Computed values

Hf2FeN (space group P63/mmc), fixed Hf2GaN cell; PBEsol; DOS near EF (about ±0.2 eV) 0.482 states/eV per atom; spin polarisation of the electronic states near the Fermi level -3.53 %; largest local spin magnetic moment μ_spin 1.489 μB
SiP (space group P63mc); LDA; DOS near EF (about ±0.2 eV) 0.282 states/eV per atom; Fermi velocity averaged over the Fermi surface 7.839 10⁵ m/s
Sc4TiCd5 (space group P4/mmm), +1% (110) biaxial strain; HISS; DOS near EF (about ±0.2 eV) 0.472 states/eV per atom; spin polarisation of the electronic states near the Fermi level -6.11 %; largest local spin magnetic moment μ_spin 1.253 μB
Fe3Co2 (space group I4/mmm); PBEsol+SOC; DOS near EF (about ±0.2 eV) 0.867 states/eV per atom; largest local spin magnetic moment μ_spin 2.529 μB; largest orbital moment magnitude on any atom 0.071 μB
TaRh (space group P4/nmm); rSCAN; DOS near EF (about ±0.2 eV) 0.850 states/eV per atom; Fermi velocity averaged over the Fermi surface 3.901 10⁵ m/s
AgInGa5 (space group P4/mmm), +1.2% (110) biaxial strain; r2SCAN+SOC; DOS near EF (about ±0.2 eV) 0.353 states/eV per atom; average in-plane stress (tensile positive) -0.339 GPa
ZrNi2Si2 (space group I4/mmm), [100]–[001] shear strain: +4.5%; PBEsol; DOS near EF (about ±0.2 eV) 0.578 states/eV per atom; energy difference ΔE with respect to the unstrained lattice 8.721 meV/atom; shear stress τ 4.625 GPa
Fe4Pd3Ni (space group I4/mmm), (001) biaxial strain, ε∥ = +1.6%, ε⊥ = 0; PBEsol; DOS near EF (about ±0.2 eV) 0.680 states/eV per atom; spin polarisation of the electronic states near the Fermi level -59.98 %; largest local spin magnetic moment μ_spin 2.859 μB; energy difference ΔE with respect to the unstrained lattice 8.381 meV/atom; average in-plane stress (tensile positive) 6.591 GPa
TiB3 (space group R-3m); MS2; DOS near EF (about ±0.2 eV) 0.277 states/eV per atom
CoCuAl (space group I4mm), +1.5% [100] uniaxial strain; LAK; DOS near EF (about ±0.2 eV) 0.430 states/eV per atom; Fermi velocity averaged over the Fermi surface 4.412 10⁵ m/s
Y2ZnIn (space group P4/mmm); BEEF-vdW; DOS near EF (about ±0.2 eV) 0.756 states/eV per atom; Fermi velocity averaged over the Fermi surface 3.175 10⁵ m/s
PdSn (space group Pnma), +1.6% [010] uniaxial strain; SOGGA; DOS near EF (about ±0.2 eV) 0.253 states/eV per atom
CuTa2Sb3 (space group P-4m2); PBEsol; DOS near EF (about ±0.2 eV) 0.545 states/eV per atom; G_Hill 80.59 GPa; E_Hill 203.2 GPa; single-crystal elastic constant C11 203.4 GPa; single-crystal elastic constant C12 111.6 GPa; single-crystal elastic constant C13 95.96 GPa
Bi3Sb2Se (space group Immm); LDA; DOS near EF (about ±0.2 eV) 0.594 states/eV per atom
MnFePtNi5 (space group Amm2), +3% uniaxial strain along [100], other dimensions held; PBEsol; DOS near EF (about ±0.2 eV) 0.741 states/eV per atom; spin polarisation of the electronic states near the Fermi level -34.02 %; largest local spin magnetic moment μ_spin 3.348 μB; energy difference ΔE with respect to the unstrained lattice 9.078 meV/atom; uniaxial tensile stress (negative in compression) 8.349 GPa
Al2GaP2As (space group I4mm), +0.5% (110) biaxial strain; MS-PBEl; DOS near EF (about ±0.2 eV) 0.395 states/eV per atom; energy difference ΔE with respect to the unstrained lattice 0.501 meV/atom; average in-plane stress (tensile positive) 0.921 GPa